## rhombohedral InBr3 (space group R-3c)
r2SCAN+rVV10 results
formation energy: -0.93 eV/atom
expt.: InBr3 (C2/m): formation enthalpy -97.2 kcal/mol, or -1.05 eV/atom (298 K)

## triclinic Li2B4O7 (space group P-1)
r2SCAN+rVV10 results
formation energy: -2.58 eV/atom
expt.: Li2B4O7 (tetragonal, I41cd): formation enthalpy -3377 kJ/mol

## CaHTeI (space group Pmn21)
r2SCAN+rVV10 results
formation energy: -1.07 eV/atom

## rhombohedral TlSbS2 (space group R3)
r2SCAN+rVV10 results
formation energy: -0.38 eV/atom

## SnGeSe3 (space group Cmc21)
r2SCAN results
formation energy: -0.31 eV/atom

## hexagonal La2Al2Br (space group P6_3/mmc)
PBEsol results
formation energy: -0.87 eV/atom

## cubic Th4Si3As (space group Pm-3m)
r2SCAN results
formation energy: -0.96 eV/atom

## CaYAlO4 (space group Cmcm)
r2SCAN results
formation energy: -3.49 eV/atom

## monoclinic AgAuPb3Bi (space group C2)
r2SCAN results
formation energy: -0.01 eV/atom

## tetragonal LuIn7P8S32 (space group I-4)
r2SCAN+rVV10 results
formation energy: -0.55 eV/atom

## Li4BaAl (space group Cmcm)
r2SCAN results
formation energy: -0.04 eV/atom

## PdAu4 (space group I4/m)
r2SCAN results
formation energy: -0.08 eV/atom

## orthorhombic TiBeB (space group Imma)
r2SCAN results
formation energy: -0.64 eV/atom

## tetragonal Ga2TeSe2 (space group I4_1md)
r2SCAN+rVV10 results
formation energy: -0.60 eV/atom

## monoclinic Ba6AuInN2 (space group Cm)
PBEsol results
formation energy: -0.53 eV/atom

## hexagonal Sm3AgSnS7 (space group P6_3)
r2SCAN results
formation energy: -1.64 eV/atom